| compound | space group | system | theory | remark | result |
|---|---|---|---|---|---|
| monoclinic HfO<sub>2</sub> | - | carbon-tin pair (CO–SnHf), oxygen site having 3 hafnium neighbours, mean distance 2.08 Å, excess of spin-up over spin-down worth 0 μB at charge +2 and 1 μB at charge +1, charge +1 relaxed to a metastable form | DD-r²SCAN | it has rearranged away from the named sites; one charge is never the lowest (negative U); such values missed their lab check | vertical emission energy if radiative (electron capture at charge +2) 0.43 eV; vertical photoionization energy (electron release from charge +1) 2.70 eV |
| HfZrO4 | Pc | Au on Hf's site, net spin 1 μB at charge 0 and 0 μB at charge -1 | r2SCAN | such energies were too low in their lab check | vertical emission energy if radiative (electron capture at charge 0) 2.51 eV |
| α-Al<sub>2</sub>O<sub>3</sub> | R-3c | tellurium substitutional on oxygen (TeO), overall spin moment 1 μB when the defect charge is +5, 0 μB when it is +4, metastable arrangement when it is +4 | DD-r²SCAN | it has rearranged away from the named sites; an unsure charge correction; such values missed their lab check | vertical emission energy if radiative (electron capture at charge +5) 5.87 eV; vertical photoionization energy (electron release from charge +4) 8.61 eV; vertical emission energy if radiative (hole capture at charge +4) 1.54 eV; vertical photoionization energy (hole release from charge +5) 4.28 eV |
| 4H-SiC | P63mc | O on C's site next to interstitial H, on the quasi-cubic site of C, net spin 0 μB at charge +1 and 1 μB at charge 0, in a metastable form at charge +1 | DD-r²SCAN | such values missed their lab check | vertical emission energy if radiative (electron capture at charge +1) 0.06 eV; vertical photoionization energy (electron release from charge 0) 1.00 eV; vertical emission energy if radiative (hole capture at charge 0) 2.51 eV; vertical photoionization energy (hole release from charge +1) 3.44 eV |
| cubic Y2O3 | Ia-3 | Si on Y's site, on the Y site with 6 O neighbours at a mean 2.28 Å, net spin 1 μB at charge 0 and 0 μB at charge -1, in a metastable form at charge 0 | HSE06 | it has rearranged away from the named sites; one charge is never the lowest (negative U); such energies were too low in their lab check | vertical emission energy if radiative (electron capture at charge 0) 0.44 eV; vertical photoionization energy (electron release from charge -1) 3.36 eV |
| monoclinic Ga<sub>2</sub>O<sub>3</sub> | - | gold substitutional on gallium (AuGa), Ga site, CN = 6 (O), d<sub>avg</sub> = 2.00 Å, M = 1 μB (q = +1), 0 μB (q = 0) | r2SCAN | the host also self-traps holes; such energies were too low in their lab check | vertical emission energy if radiative (hole capture at charge 0) 0.40 eV; vertical photoionization energy (hole release from charge +1) 2.48 eV |
| GaAs | - | gallium-vacancy pair (GaAs–VAs), overall spin moment 0 μB when the defect charge is +1, 1 μB when it is 0, metastable arrangement when it is 0 | DD-r²SCAN | such values missed their lab check | vertical emission energy if radiative (electron capture at charge +1) 0.19 eV; vertical photoionization energy (electron release from charge 0) 1.22 eV; vertical emission energy if radiative (hole capture at charge 0) 0.13 eV; vertical photoionization energy (hole release from charge +1) 1.16 eV |
| α-quartz SiO2 | P3221 | F on O's site next to S on O's site, net spin 1 μB at charge 0 and 0 μB at charge -1, in a metastable form at charge -1 | HISS | one charge is never the lowest (negative U); such values missed their lab check | vertical emission energy if radiative (electron capture at charge 0) 0.65 eV; vertical photoionization energy (electron release from charge -1) 5.25 eV; vertical emission energy if radiative (hole capture at charge -1) 3.73 eV; vertical photoionization energy (hole release from charge 0) 8.33 eV |
| Si | - | sulfur-oxygen pair (S<sub>Si</sub>–O<sub>i</sub>), overall spin moment 1 μB when the defect charge is +1, 0 μB when it is 0, metastable arrangement when it is 0 | HSE06 | such energies were too low in their lab check | vertical emission energy if radiative (electron capture at charge +1) 0.09 eV; vertical photoionization energy (electron release from charge 0) 0.16 eV; vertical emission energy if radiative (hole capture at charge 0) 0.98 eV; vertical photoionization energy (hole release from charge +1) 1.05 eV |
| GaN | - | iron-vacancy pair (FeGa–VN), overall spin moment 5 μB when the defect charge is +3, 4 μB when it is +2, metastable arrangement when it is +2 | r2SCAN | one charge would lose its carrier to a band; such energies were too low in their lab check | vertical emission energy if radiative (electron capture at charge +3) 1.68 eV; vertical photoionization energy (hole release from charge +3) 0.69 eV |
| m-ZrO<sub>2</sub> | - | carbon interstitial (C<sub>i</sub>), overall spin moment 1 μB when the defect charge is +3, 0 μB when it is +2, metastable arrangement when it is +3 | HISS | one charge is never the lowest (negative U); such values missed their lab check | vertical emission energy if radiative (electron capture at charge +3) 2.90 eV |
| beta-Si<sub>3</sub>N<sub>4</sub> | - | aluminum-carbon pair (AlSi–CSi), spin magnetic moments of 2 and 1 μB in charge states +1 and 0, respectively | r2SCAN | the same atoms are lower as another defect; one charge would lose its carrier to a band; such energies were too low in their lab check | vertical emission energy if radiative (electron capture at charge +1) 4.56 eV; vertical photoionization energy (hole release from charge +1) 0.43 eV |